{"compound": "Y2Ru2O7", "space_group": "Fd-3m", "method": "r2SCAN", "lattice constant a [Å]": 10.16, "ρ [g/cm³]": 6.226, "nearest-neighbor distance averaged over all atoms [Å]": 2.057, "smallest first-neighbour distance of oxygen [Å]": 2.003, "maximum distance from O to its first-shell neighbors [Å]": 2.200, "lab value": "a = 10.143 Å (pyrochlore, neutron powder diffraction)"}